Calculated properties

With DFT (PBEsol), we obtain for the (100) surface of Pd7Ni5 (C2/m) (10.9 Å film) a surface energy of 1.96 J/m².
With DFT-LDA, we obtain for Ti5Si (R32) a density of states within about 0.2 eV of the Fermi level of 0.964 states/eV per atom.
Calculations on potassium tetrachloroaurate (P2$_{1}$/c) with HSE06@PBE yield a computed gap between filled and empty levels of 2.749 eV.
Calculations on TiTaMn4 (F-43m) with MS0 (remark: doubtful) yield a density of states within about 0.4 eV of the Fermi level of 0.879 states/eV per atom, a spin polarisation near the Fermi level of 34.85 % and a largest spin moment on one atom of 1.639 μB.
Calculations on indium-site lead in a sheet of GaInTe$_{2}$ (1 in 9) with PET-OMat-S (machine-learned potential) yield a substitution energy of 0.81 eV.
With DFT (PBEsol), we obtain for Fe$_{2}$Pt (I4$_{1}$/amd) a net magnetic moment of 1.91 μB per atom.
Calculations on a neutral Ni-on-Mg antisite (6-fold site) in Mg3Ni4P4 (C2/m) (33-atom cell) with r2SCAN+rVV10 yield a density of states within about 0.4 eV of the Fermi level of 0.408 states/eV per atom.
With HSE06 hybrid DFT, we obtain for a neutral titanium-on-germanium antisite defect in GePdTi (F$\bar{4}$3m) (24-atom cell) a computed widest gap near the Fermi level of 0.983 eV and a computed gap between filled and empty levels of 0.983 eV.
With HSE06 hybrid DFT, we obtain for Ag$_{7}$In$_{3}$ (C2/m) a density of states within about 0.4 eV of the Fermi level of 0.249 states/eV per atom.
With DFT (PBEsol), we obtain for MoRh (P4/mmm) a density of states within about 0.2 eV of the Fermi level of 0.519 states/eV per atom and a mean Fermi velocity of 7.232 10⁵ m/s.
With EAM (force field), we obtain for Ag$_{5}$Ni$_{2}$Pt (Cmmm) a volume of 15.3 Å³ per atom.
With SG4, we obtain for a neutral cobalt-on-silicon antisite defect (site 1 of 3) in Co$_{6}$Hf$_{2}$Si$_{6}$Zr (C2/m) (30-atom cell) a density of states within about 0.4 eV of the Fermi level of 0.618 states/eV per atom.
Calculations on the BTe$_{4}$Zr$_{4}$(010) surface (C2/m) (7.5 Å film) with N12 yield a work function of 3.77 eV.
Calculations on Br$_{4}$Cd$_{2}$I$_{4}$PbSn (P$\bar{1}$) with rev-vdW-DF2 yield a mean electron effective mass of 0.34 electron masses.
Calculations on oxygen-site sulfur in zirconium germanate (I4$_{1}$/amd) (1 in 24) with r2SCAN meta-GGA (remark: doubtful: the cell isn't fully relaxed) yield a computed widest gap near the Fermi level of 4.105 eV and a computed gap between filled and empty levels of 4.105 eV.
Calculations on oxygen-site nitrogen in BCl$_{2}$CsO$_{3}$Zn$_{2}$ (R32) (1 in 12) with SevenNet-l3i5+D3(BJ) (machine-learned potential) yield a substitution energy of 4.51 eV.